Simulation summary

amorphous InGaZnO4 of low density (5.53 g/cm³), In atom (neighbours O at 2.09, 2.15, 2.17, 2.19, 2.20 and 2.49 Å; nearest metal In at 3.25 Å; 2.77 Å from the defect) at interstitial H (charge +1; as a hydroxyl; nearest metals In at 2.6 Å, Zn at 2.7 Å, In at 2.8 Å, Ga at 3.0 Å and In at 3.1 Å) / LAK ΔSCF on r2SCAN geometries (remark: not checked against measurements; a learned potential made the glass; without the cell's charged background, about 0.2 eV higher per unit of positive charge) / E_B(In 3d) − ⟨E_B(In 3d, defect-free film)⟩ -0.04 eV
indium zinc oxide (amorphous, 1 In per 2 Zn), In atom (with a share of the trapped electrons; neighbours O at 2.07, 2.18 and 2.22 Å; nearest metal In at 2.84 Å; 1.69 Å from the defect) at an O vacancy (charge 0; the missing O was bonded to 4 In; nearest metals In at 1.7 Å, In at 1.8 Å, In at 2.5 Å, Zn at 2.9 Å and In at 2.9 Å) / LAK ΔSCF on r2SCAN geometries (remark: not checked against measurements; a learned potential made the glass; includes a lasting rearrangement of the glass) / E_B(In 3d) − ⟨E_B(In 3d, defect-free film)⟩ -0.15 eV